We ran r²SCAN with semicore states on an O atom (bonded to 2 Ga and 1 Zn at 1.86 to 2.08 Å) in amorphous In-Ga-Zn oxide (In:Ga:Zn = 1:4:1) (defect-free, quenched sample 3) (remark: such values missed their lab check; a learned potential made the glass) and found that its electric quadrupole coupling constant C_Q of the O-17 nucleus is 4.83 MHz. When an O atom (bonded to 1 In and 3 Zn; 3.49 Å from the defect) at interstitial H (charge +1; as a hydroxyl; nearest metals Zn at 2.3 Å, Zn at 2.5 Å, Zn at 2.5 Å, In at 2.6 Å and Zn at 2.7 Å) in a-InZnO (In:Zn = 1:2) is calculated with LAK on r²SCAN geometries (remark: such values missed their lab check; a learned potential made the glass), the electric quadrupole coupling constant C_Q of the O-17 nucleus is -1.94 MHz.